DFT (r2SCAN) gives monoclinic Sn(PO4)F [C2/c] a bulk modulus of 71 GPa. DFT (r2SCAN) gives the (201) facet of tetragonal U2Ru2Sn [P4/mbm] a work function of 3.58 eV. DFT (r2SCAN) gives Ti2AlO [P63/mmc] a shear modulus of 109 GPa and a Young's modulus of 268 GPa. hybrid DFT (HSE06) gives tetragonal Sr3Er2O5Br2 [I4/mmm] (remark: 4f levels left out) a calculated least direct gap of 4.83 eV. DFT (r2SCAN) predicts that the (100) facet of cubic Ga8SbAs7 [F-43m] has a surface energy of 0.88 J/m². DFT-PBEsol gives orthorhombic Hf4NiGe4 [Pnma] a net magnetic moment of 0.00 μB per atom. DFT (r2SCAN) predicts that tetragonal Ag2HgSiSe4 [I-42m] has an electronic permittivity by r2SCAN of 9.16. DD-RSH-CAM with spin-orbit coupling gives orthorhombic GaAlN2 [Pna21] a calculated band gap of 5.05 eV. DFT (r2SCAN) gives monoclinic Cu3O2F2 [P21/c] a net magnetic moment of 0.00 μB per atom. r2SCAN+U predicts that rhombohedral Cs4MnF6 [R-3c] (gap: HSE06, wavelength: 589, thickness: 500) has a calculated Kane energy of the transition across the least direct gap of 0.00 eV. r2SCANh predicts that tetragonal CaMg7Zn8Si16As32 [I-4] has a volume of 22.6 Å³ per atom. DFT (r2SCAN) gives triclinic Mg4Ti5MoO16 [P1] a bulk modulus of 135 GPa. DFT (r2SCAN) gives the (101) facet of monoclinic Ca8Ta11SbO38 [P2] a surface energy of 1.06 J/m². DFT-PBEsol gives Sc16GaGe7Se32 [P-43m] a shear modulus of 10 GPa and a Young's modulus of 29 GPa. hybrid DFT (HSE06) predicts that orthorhombic BaPbTi2O6 [Amm2] has a calculated least direct gap of 3.19 eV and a calculated band gap with spin-orbit coupling of 3.17 eV. DFT (r2SCAN) predicts that Co2FeAl [Fm-3m] has an elongation of the equilibrium shape of 1, a flatness of the equilibrium shape of 1, a mean surface energy of the equilibrium shape of 2.634 J/m², a formation energy of a 5 nm particle of -0.160 eV per atom and a sphericity of the equilibrium shape of 0.96.